DFT results

DFT (r2SCAN) gives Hf2V2C3 (#12) a V/N of 12 Å^3/atom.
DFT (r2SCAN) gives Sc3VO (#123) an E_form of -1.2 eV/atom.
r2SCAN+rVV10 gives 1T-germanium ditelluride (#164) an E_form of 0.1 eV/atom.
hybrid DFT (HSE06) predicts that AlAs3O6 (#9) has a computed minimum direct energy gap of 5.16 eV.
DFT (r2SCAN) predicts that Li2TaNbO6 (R3) has a V/N of 11 Å^3/atom.
hybrid DFT (HSE06) predicts that ScAlCO (#186) has a total magnetic moment per atom of 0.0 μB/atom.
hybrid DFT (HSE06) gives Zn24V15O60(AsO4) (#8) a computed VBM–CBM gap of 4.3 eV.
DFT (r2SCAN) gives Mn5Al2Si (#139) a V/N of 13 Å^3/atom.